SiGeO4 (space group Cmmm), (010) surface, 6.2 Å film
functional: PBE
computed band gap: 2.30 eV

Cd4Se3S (space group P-43m), Ga substituting for Cd, 1 in 16
functional: r2SCAN
remark: doubtful
substitution energy: 0.95 eV

Mg1 N2 Sn1 (space group P3m1), neutral Mg vacancy defect (v<sub>Mg</sub>), (0001) biaxial strain ε = -2%, 36-atom cell, relative to the pure elements
functional: PBE
defect formation energy: 6.13 eV

wurtzite BeO, (11-20) surface plane, 13.5 Å thick film
functional: PBEsol
ionization energy: 7.37 eV

As1 Cd1 Ge1 P1 (space group R3m)
functional: MACE-MPA-0 (machine-learned potential)
shear modulus (Hill average): 6.68 GPa
Young's modulus (Hill average): 19.16 GPa
elastic constant C11: 58.81 GPa
elastic constant C12: 50.59 GPa
elastic constant C13: 33.70 GPa
elastic constant C33: 79.44 GPa

Ni1 Pd1 Si2 (space group P2<sub>1</sub>/m), Pt dopant on a Pd site (Pt<sub>Pd</sub>), 1-in-8 replacement
functional: PBE
density of states within about 0.4 eV of the Fermi level: 0.326 states/eV per atom

Ca1 N1 Sr1 (space group P2/m), (110) surface plane, 9.5 Å thick film
functional: PBEsol
computed band gap: 0.00 eV

MoReS3Te (space group P3m1)
functional: PBE
density of states within about 0.4 eV of the Fermi level: 0.318 states/eV per atom

Ca1 Cd1 Ge2 Li4 (space group R-3m), In dopant on a Ca site (In<sub>Ca</sub>), 1-in-4 replacement
functional: PBE
substitution energy: 0.54 eV

NiFe, (110) film, about 10 Å thick, with Ru for the outermost Fe
functional: PBEsol
work function: 4.95 eV

Fe, thin (001)-oriented layer, ~8 Å thick
functional: LDA
remark: doubtful
density of states within about 0.2 eV of the Fermi level: 2.244 states/eV per atom

antifluorite Mg<sub>2</sub>Pb
functional: r2SCAN
remark: doubtful: the gap is so narrow that the bands may be crossed or inverted
computed band gap: 0.14 eV